Calculated properties

## the gas-phase ion-pair formation e⁻ + Mo(CO)4(PMe3) → Mo(CO)3(PMe3)⁻ + CO⁺ + e⁻
B2GP-PLYP-D3(BJ)//ωB97X-D3(BJ) results
remark: not checked against measurements
0 K thermochemical limit for the reaction: 14.68 eV

## gas-phase dissociative ionization e⁻ + AlH2(SiMe3) → AlH(SiMe3)⁺ + H + 2 e⁻
ωB97M-V//ωB97X-D3(BJ) results
remark: not checked against measurements
0 K thermochemical limit for the reaction: 9.40 eV

## gas-phase DEA reaction NbF₅(C₂H₄) + e⁻ → NbF₄(C₂H₄) + F⁻
r2SCAN-D4//ωB97X-D3(BJ) results
remark: not checked against measurements
0 K thermochemical limit for the reaction: 1.91 eV

## the gas-phase ion-pair formation e⁻ + GeH3(NEtMe) → GeH2(NEtMe)⁺ + H⁻ + e⁻
r2SCAN-D4//ωB97X-D3(BJ) results
remark: not checked against measurements
0 K thermochemical limit for the reaction: 8.96 eV

## gas-phase dissociative ionization e⁻ + ZnPh2 → ZnPh⁺ + Ph + 2 e⁻
r2SCAN-D4//ωB97X-D3(BJ) results
remark: not checked against measurements
0 K thermochemical limit for the reaction: 10.48 eV

## the gas-phase dissociative electron attachment e⁻ + RuO(OH) → RuO + OH⁻
r2SCAN-D4//ωB97X-D3(BJ) results
remark: not checked against measurements; a ground state's spin is unsure
0 K thermochemical limit for the reaction: 1.93 eV

## the gas-phase dissociative electron attachment e⁻ + PH2(tBu) → PH(tBu)⁻ + H
CCSD(T)//ωB97X-D3(BJ) results
remark: not checked against measurements
0 K thermochemical limit for the reaction: 2.33 eV

## dissociative electron ionisation of an isolated NbOCl₃ molecule giving neutral NbCl₃, O⁺ and 2 outgoing electrons
r2SCAN-D4//ωB97X-D3(BJ) results
remark: not checked against measurements
0 K thermochemical limit for the reaction: 21.36 eV

## the gas-phase dissociative ionization e⁻ + CF2ClBr → CFClBr⁺ + F + 2 e⁻
PBE0-D3(BJ)//ωB97X-D3(BJ) results
0 K thermochemical limit for the reaction: 12.83 eV

## the gas-phase dissociative ionization e⁻ + PdO(OH) → PdO⁺ + OH + 2 e⁻
ωB97M-V//ωB97X-D3(BJ) results
remark: not checked against measurements
0 K thermochemical limit for the reaction: 11.43 eV

## gas-phase dissociative ionization e⁻ + AuMe(NH3) → AuMe + NH3⁺ + 2 e⁻
ωB97M-V//ωB97X-D3(BJ) results
remark: not checked against measurements
0 K thermochemical limit for the reaction: 11.39 eV

## gas-phase dissociative ionization e⁻ + Zr(NMe2)(OH)3 → Zr(NMe2)(OH)2⁺ + OH + 2 e⁻
B2GP-PLYP-D3(BJ)//ωB97X-D3(BJ) results
remark: not checked against measurements
0 K thermochemical limit for the reaction: 11.19 eV

## S-loss channel forming RhS⁻ in DEA to gaseous RhS₂
ωB97M-V//ωB97X-D3(BJ) results
remark: not checked against measurements; a ground state's spin is unsure; a species has a lower, rearranged form
0 K thermochemical limit for the reaction: 1.25 eV

## the gas-phase dissociative ionization e⁻ + AlH(NiPr2) → Al(NiPr2) + H⁺ + 2 e⁻
B2GP-PLYP-D3(BJ)//ωB97X-D3(BJ) results
remark: not checked against measurements
0 K thermochemical limit for the reaction: 15.30 eV

## the gas-phase dissociative electron attachment e⁻ + MgCl(OiPr) → Mg(OiPr)⁻ + Cl
r2SCAN-D4//ωB97X-D3(BJ) results
remark: not checked against measurements
0 K thermochemical limit for the reaction: 3.59 eV

## gas-phase ion-pair dissociation e⁻ + AlFI₂ → AlI₂⁺ + F⁻ + e⁻
PBE0-D3(BJ)//ωB97X-D3(BJ) results
remark: not checked against measurements
0 K thermochemical limit for the reaction: 10.22 eV